DFT results

Crystal; Space group; Case; Method; Remark; Result
AlNi5; P4/mmm; -; MS-B86bl; -; "N(E) within ~0.2 eV of EF 0.998 states/eV per atom; spin polarization near the Fermi level -56.11 %; max. atomic spin moment ms 0.595 μ_B"
BiSr2I; P4/mmm; -; DFT-PBEsol; -; formation enthalpy -1.28 eV per atom
CaC2; I4/mmm; +4.5% biaxial strain in the (001) plane; SevenNet-0+D3(BJ) (machine-learned potential); -; "energy difference ΔE with respect to the unstrained lattice 23.15 meV/atom; average of the two in-plane principal stresses (tension taken as positive) 4.758 GPa"
RhTa5; C2/m; -; DFT-r2SCAN; -; formation enthalpy -0.24 eV per atom
silver trifluoride (AgF3); C2/m; -; r2SCAN+D3(BJ); -; mean atomic volume 14.3 A^3/atom
ULi3O4; I4/mmm; -; PBEsol+U; -; magnetic moment 0.12 Bohr magnetons per atom
BiAuSr2O6; C2/m; -; HSEsol; -; calculated bandgap 2.83 eV
BiNiNd; F-43m; -; DFT-HSE06; -; magnetic moment 1.06 Bohr magnetons per atom
BaFeRhO6; P312; at 1.5 GPa; BLYP; doubtful; magnetic moment 0.11 Bohr magnetons per atom
Co2Np; Fd-3m; +2.25% biaxial strain parallel to (001), zero out-of-plane strain; DFT (LDA); doubtful; "energy difference ΔE with respect to the unstrained lattice 16.45 meV/atom; average of the two in-plane principal stresses (tension taken as positive) 8.623 GPa"
Cu5W; Amm2; -4.5% biaxial strain parallel to (100); PET-OMat-S (machine-learned potential); -; "energy difference ΔE with respect to the unstrained lattice 62.74 meV/atom; average of the two in-plane principal stresses (tension taken as positive) -19.83 GPa"
AlCuF4; P-43m; -; DFT-r2SCAN; -; mean atomic volume 13.5 A^3/atom
C6H4BrNO; P21/c; at a pressure of 4 GPa; rVV10; -; conduction-band effective mass 2.85 m_e
BeZnSi2P4; Aem2; -; LAK; doubtful: it includes the strain energy of another functional's geometry; total energy with respect to the I-4-ordered phase 44.15 meV/atom
Y5PAs4; Immm; +0.8% biaxial strain in the (001) plane; DFT-PBEsol; -; mean atomic volume 23.6 A^3/atom
Ta5Nb3N6; C2/m; -; DFT-HSE06; -; "N(E) within ~0.4 eV of EF 0.271 states/eV per atom; VRH shear modulus G 184.0 GPa; E_VRH 466.0 GPa; Poisson's ratio (Hill) 0.267; speed of sound (longitudinal, polycrystalline) 6.692 km/s; transverse acoustic velocity vT in polycrystalline form 3.775 km/s"